Computed values

Crystal & Space group & Method & Result \\
\hline
La$_2$Ni$_4$PtAs$_3$ & P$\bar{4}$m2 & DFT (r2SCAN) & bare plasma frequency ω$_{pl}$ 3.25 eV; root mean square (RMS) electron velocity on the Fermi surface 3.09 ×10⁵ m/s; ρλ 15.5 ×10⁻¹⁶ Ω m²; minimum plasma energy ħω_p 2.11 eV; maximum plasma frequency 3.69 eV; figure of merit ρλ along the optimal transport axis 12.7 ×10⁻¹⁶ Ω m² \\
Mg$_3$Pd$_{12}$Bi & P4/mmm & DFT (r2SCAN) & unscreened Drude plasma energy 3.63 eV; smallest principal Drude plasma energy ħω_p 3.39 eV; localized surface plasmon resonance quality factor −ε$_1$/ε$_2$ at 633 nm 0.24; solar absorptivity of the opaque material 35 %; light transmittance τ$_v$ of a 10 nm layer 21 %; hyperbolic window width 0.00 eV \\
Na$_2$YTiS$_4$ & P2/m & DFT (r2SCAN) & on-site magnetic moment m_Ti 0.82 μ_B \\
PrFe4Sb12 & Im-3 & DFT (r2SCAN) & minimum Fe–Sb interatomic distance 2.56 Å; minimum Pr–Sb interatomic distance 3.42 Å \\
Ti$_5$Cu & P$\bar{6}$2m & DFT (r2SCAN) & Ti 3d electron count per atom (filled states) 3.0; occupied Ti 3d band centre relative to E$_F$ -1.28 eV; Cu 3d electron count per atom (filled states) 9.6; occupied Cu 3d band centre relative to E$_F$ -3.22 eV \\
LaSnF$_7$ & P2$_1$/c & r2SCAN+SOC & r²SCAN bandgap including SOC 6.45 eV \\
Ir$_7$Al & Fm$\bar{3}$m & DFT (r2SCAN) & bare plasma frequency ω$_{pl}$ 7.49 eV; root mean square (RMS) electron velocity on the Fermi surface 6.76 ×10⁵ m/s; ρλ 6.48 ×10⁻¹⁶ Ω m² \\
Hf$_4$VFe$_5$ & P4/mmm & DFT (r2SCAN) & Hf 5d electron count per atom (filled states) 3.2; occupied Hf 5d band centre relative to E$_F$ -2.39 eV; V 3d electron count per atom (filled states) 3.9; occupied V 3d band centre relative to E$_F$ -2.18 eV; Fe 3d electron count per atom (filled states) 6.9; occupied Fe 3d band centre relative to E$_F$ -1.97 eV \\
Ca2Zn7Ga & P-4m2 & DFT (r2SCAN) & ε″ (interband, 3 eV) 6.7; ε″ (interband, 5 eV) 4.7 \\
WMoB2 & Amm2 & DFT (r2SCAN) & mean atoms-in-molecules (AIM) charge on W 0.81 e; mean atoms-in-molecules (AIM) charge on Mo 0.75 e; mean atoms-in-molecules (AIM) charge on B -0.78 e \\
Y$_4$ZnN$_2$S & P$\bar{6}$m2 & DFT (r2SCAN) & bare plasma frequency ω$_{pl}$ 2.51 eV; root mean square (RMS) electron velocity on the Fermi surface 4.10 ×10⁵ m/s; ρλ 33.2 ×10⁻¹⁶ Ω m²; minimum plasma energy ħω_p 0.78 eV; maximum plasma frequency 3.03 eV; figure of merit ρλ along the optimal transport axis 22.9 ×10⁻¹⁶ Ω m² \\
TlHg$_2$TcCl$_8$ & P$\bar{1}$ & r2SCAN+rVV10 & energy above the convex hull 68 meV atom⁻¹; energy of cohesion 2.69 eV per atom; density 5.30 g/cc; DFT+SOC formation energy -0.925 eV per atom \\
La$_4$P$_3$S & Cmmm & r2SCAN+rVV10 & mean atoms-in-molecules (AIM) charge on La 1.69 e; mean atoms-in-molecules (AIM) charge on P -1.77 e; mean atoms-in-molecules (AIM) charge on S -1.45 e \\
KYTiO$_4$ & Pbcm & hybrid DFT (HSE06) & calculated E$_{gap}$ 4.03 eV \\
FeRh$_2$B & Pnma & DFT (r2SCAN) & average Bader volume per Fe atom 9.9 Å^3; average Bader volume per Rh atom 15.2 Å^3; average Bader volume per B atom 7.2 Å^3 \\
C4H3NO3 & P21/c & r2SCAN+rVV10 shifted to the HSE06 gap & index of refraction at 12° to the a-axis for a wavelength of 589 nm 1.60; n (E ∥ b, λ = 589 nm) 1.83; refractive index at 589 nm at 26° to the c axis 1.92 \\